DFT results

According to DFT-HSE06, a neutral Hf vacancy (V_Hf) in Hf4NiSi (P4/mcc) (24-atom cell, from the pure elements) (remark: doubtful: it includes the strain energy of another functional's geometry) has a defect formation enthalpy ΔHf of 3.3 eV.
At the DFT-r2SCAN level, a neutral Gd vacancy (V_Gd) in gadolinium fluorosulfide (GdSF) (P4/nmm) (24-atom cell, from the pure elements) shows a defect formation enthalpy ΔHf of 10.4 eV.
According to PET-OMat-S (machine-learned potential), a neutral As vacancy in InAl3As2Sb2 (Cmm2) (32-atom cell, from the pure elements) has a defect formation enthalpy ΔHf of 3.0 eV.
At the GAM level, a neutral Te vacancy (V_Te) (site 2 of 2) in LaCu2BiO2Te2 (P4mm) (32-atom cell, from the pure elements) (remark: doubtful: it includes the strain energy of another functional's geometry) shows a defect formation enthalpy ΔHf of 1.6 eV.